1. Si(100)-(2×1), with one OH and one H on each dimer, and every OH on the same side of the row, O atom (in CO2; bonded to C, and to Si of the surface) of reacted CO2 (inserted into a surface Si-Si bond), coverage 0.85 per nm²: r2SCAN on r2SCAN+rVV10 geometries (remark: other products may be lower) ground-state QTAIM charge of O -1.40 e, Bader charge on O in the core-hole state, including the charge of the hole -0.82 e, increase in the adsorbate's Bader electron population with the core hole (an overestimate of the charge transfer) 0.37
2. a-SiO<sub>2</sub> (4.1 OH/nm²), MoCl5 adsorbed on a full inhibitor layer of 2,2,6,6-tetramethyl-3,5-heptanedione (enol) (bound by Hthd + OH* → C11H19O2* + H2O; 1.4 per nm²), supercell area of 1.45 nm²: optB88-vdW//r2SCAN+rVV10 (remark: not checked against measurements; one patch of a glass that a learned potential made; the reference layer relaxed to a lower form; the slab has a lower form) E<sub>ads</sub> of the molecule (negative = bound) -0.87 eV